Computed values

| Compound | Case | Method | Remark | Result |
|---|---|---|---|---|
| amorphous In-Zn oxide (In:Zn = 5:1) | In atom (bonded to 5 O at 2.07 to 2.20 Å), defect-free, quenched sample 4 | r²SCAN | such values missed their lab check, which had only other elements; a learned potential made the glass | indium-115 quadrupolar coupling C_Q -131 MHz; asymmetry parameter of the nuclear quadrupole interaction 0.30 |
| a-InGaZnO (In:Ga:Zn = 3:2:1) | In atom (bonded to 5 O at 2.08 to 2.25 Å), defect-free, quenched sample 7 | HSE06 on r2SCAN geometries | such values missed their lab check, which had only other elements; a learned potential made the glass | indium-115 quadrupolar coupling C_Q 224 MHz |